DFT results

Crystal	Space group	Functional	G [GPa]	Elastic modulus [GPa]
Mn5Ir2	C2/m	r2SCAN meta-GGA	94	230
Ir₅RhV₂	P4/mmm, tetragonal	r2SCAN meta-GGA	223	549
Ga₄LaSr	P6/mmm, hexagonal	r2SCAN meta-GGA	46	110
alpha-nickel(II) molybdate	C2/m, monoclinic	r2SCAN+U	52	138
Ni₂YZr	P2₁/m, monoclinic	r2SCAN meta-GGA	30	83
AgCs₃Se₂	R-3c, rhombohedral	r2SCAN+rVV10	4	11
Au₄Ga₂Na	P2₁/c, monoclinic	r2SCAN meta-GGA	26	70
Ag₂BaF₄	Pnma, orthorhombic	r2SCAN meta-GGA	15	41
Bi₃S₆Sb	Pmc2₁, orthorhombic	r2SCAN+rVV10	16	43
S₃Sb₈	R-3m, rhombohedral	r2SCAN+D4	21	53
ZrSb2	Pnma	r2SCAN meta-GGA	56	138
As₃CsPd₅	Cmcm, orthorhombic	r2SCAN meta-GGA	34	86
BaSe₄Tm₂	Pnma, orthorhombic	r2SCAN meta-GGA	32	81
sulvanite-type Cu₃NbTe₄	-	r2SCAN+rVV10	25	62
Pt₈Ti	I4/mmm, tetragonal	r2SCAN+rVV10	97	261
Al₃₂AsN₃₁	P-43m, cubic	r2SCAN meta-GGA	125	312
Al₅BaPt₂	Immm, orthorhombic	r2SCAN meta-GGA	53	130
Fe₃Hf₂Tc	P6₃/mmc, hexagonal	r2SCAN meta-GGA	76	199
Ca₂Cu₁₇	R-3m, rhombohedral	r2SCAN meta-GGA	50	130
CsCl-type CdTm	Pm-3m, cubic	r2SCAN meta-GGA	33	84
Ba15LaCu8O24	C2	r2SCAN+U	40	104
Pd4GaGe	Pnma	r2SCAN meta-GGA	38	105
Ba₂GaZn	P2₁/m, monoclinic	r2SCAN meta-GGA	13	33
Mn₅Sn₇	I4mm, tetragonal	r2SCAN meta-GGA	32	80